| Compound | Symmetry | Method | Result |
|---|---|---|---|
| cubic Laves phase Co₂Y | - | r2SCAN meta-GGA | minimum Co–Co interatomic distance 2.54 angstrom; d_NN(Y–Co) 2.97 angstrom |
| PdO₂F₂ | P1̄, no. 2 | r2SCAN+rVV10 | minimum O–O interatomic distance 1.28 angstrom; d_NN(Pd–O) 1.97 angstrom; d_NN(Pd–F) 2.00 angstrom |
| Ge₃Se₂S | C2/m, no. 12 | r2SCAN meta-GGA | d_NN(Ge–S) 2.67 angstrom; d_NN(Ge–Se) 2.73 angstrom |
| BaMnAs₂O₈ | C2/m, no. 12 | r2SCAN+U | d_NN(As–O) 1.66 angstrom; d_NN(Mn–O) 1.86 angstrom; d_NN(Ba–O) 2.75 angstrom |
| InCr(BO3)2 | R-3 | r2SCAN+U | d_NN(B–O) 1.38 angstrom; d_NN(Cr–O) 2.00 angstrom; d_NN(In–O) 2.18 angstrom |
| SrSbF₇ | P1̄, no. 2 | r2SCAN meta-GGA | d_NN(Sb–F) 1.87 angstrom; d_NN(Sr–F) 2.42 angstrom |
| CdCu₂SiSe₂S₂ | Fmm2, no. 42 | r2SCAN meta-GGA | d_NN(Si–S) 2.16 angstrom; d_NN(Cu–S) 2.29 angstrom; d_NN(Si–Se) 2.29 angstrom; d_NN(Cd–S) 2.58 angstrom |
| CaC6 | R-3m | r2SCAN meta-GGA | minimum C–C interatomic distance 1.44 angstrom; d_NN(Ca–C) 2.66 angstrom |
| Ba6SnNb4O18 | R-3m | r2SCAN meta-GGA | d_NN(Nb–O) 1.84 angstrom; d_NN(Sn–O) 2.08 angstrom; d_NN(Ba–O) 2.71 angstrom |
| LaYZn2As2O2 | P4mm | r2SCAN meta-GGA | d_NN(Y–O) 2.25 angstrom; d_NN(La–O) 2.38 angstrom; d_NN(Zn–As) 2.54 angstrom |
| CaB₂S₄ | Cccm, no. 66 | r2SCAN meta-GGA | d_NN(B–S) 1.92 angstrom; d_NN(Ca–S) 2.96 angstrom |
| MgBaTe₂ | Pnma, no. 62 | r2SCAN+rVV10 | d_NN(Mg–Te) 2.79 angstrom; d_NN(Ba–Te) 3.45 angstrom |
| NiBiTeO₆ | P3̄1c, no. 163 | r2SCAN+U | d_NN(Te–O) 1.93 angstrom; d_NN(Ni–O) 1.98 angstrom; d_NN(Bi–O) 2.34 angstrom |
| Nb₂TiUO₁₀ | Fddd, no. 70 | r2SCAN meta-GGA | d_NN(Nb–O) 1.78 angstrom; d_NN(U–O) 1.78 angstrom; d_NN(Ti–O) 1.92 angstrom |
| IrCaO₄ | P2₁, no. 4 | r2SCAN meta-GGA | d_NN(Ir–O) 1.85 angstrom; d_NN(Ca–O) 2.25 angstrom |
| Ag₄TeO₅ | I4/m, no. 87 | r2SCAN meta-GGA | d_NN(Te–O) 1.93 angstrom; d_NN(Ag–O) 2.31 angstrom |
| Zn₂P₂Se₆ | R3̄, no. 148 | r2SCAN+rVV10 | d_NN(P–Se) 2.19 angstrom; d_NN(Zn–Se) 2.67 angstrom |
| MnBaF₆ | R3̄m, no. 166 | r2SCAN+U | d_NN(Mn–F) 1.81 angstrom; d_NN(Ba–F) 2.79 angstrom |
| monoclinic Li₂CoS₂O₈ | - | r2SCAN+U | d_NN(S–O) 1.46 angstrom; d_NN(Li–O) 1.89 angstrom; d_NN(Co–O) 2.08 angstrom |
| GaCuSeS | Cc, no. 9 | r2SCAN meta-GGA | d_NN(Cu–S) 2.27 angstrom; d_NN(Ga–S) 2.31 angstrom; d_NN(Ga–Se) 2.41 angstrom |
| P₂S₇ | P2₁/c, no. 14 | r2SCAN+rVV10 | d_NN(P–S) 1.92 angstrom; minimum S–S interatomic distance 2.05 angstrom |
| SnF₃ | Fm3̄m, no. 225 | r2SCAN meta-GGA | d_NN(Sn–F) 1.98 angstrom |
| thenardite-type Cd₂SiO₄ | - | r2SCAN meta-GGA | d_NN(Si–O) 1.64 angstrom; d_NN(Cd–O) 2.20 angstrom |
| ScInO3 | R-3 | r2SCAN meta-GGA | d_NN(Sc–O) 2.07 angstrom; d_NN(In–O) 2.13 angstrom |
| NbSe3 | P21/m | r2SCAN+rVV10 | minimum Se–Se interatomic distance 2.38 angstrom; d_NN(Nb–Se) 2.63 angstrom |
| La2O2(SeO4) | C2/c | r2SCAN meta-GGA | d_NN(Se–O) 1.64 angstrom; d_NN(La–O) 2.38 angstrom |
| Sb6O7(SO4)2 | Ccc2 | r2SCAN meta-GGA | d_NN(O–S) 1.46 angstrom; d_NN(Sb–O) 1.99 angstrom |
| Al₄CdAs₄Se | R3m, no. 160 | r2SCAN meta-GGA | d_NN(Al–Se) 2.40 angstrom; d_NN(Al–As) 2.46 angstrom; d_NN(Cd–As) 2.58 angstrom |
| Cu₂SiSe₃ | Cmc2₁, no. 36 | r2SCAN meta-GGA | d_NN(Si–Se) 2.26 angstrom; d_NN(Cu–Se) 2.39 angstrom |
| CaTi2O5 | Pmmn | r2SCAN meta-GGA | d_NN(Ti–O) 1.71 angstrom; d_NN(Ca–O) 2.40 angstrom |
| pyrochlore Tc₂Nd₂O₇ | - | r2SCAN meta-GGA | d_NN(Tc–O) 2.03 angstrom; d_NN(Nd–O) 2.26 angstrom |
| Cr₃NaO₈ | C2/m, no. 12 | r2SCAN+U | d_NN(Cr–O) 1.59 angstrom; d_NN(Na–O) 2.42 angstrom |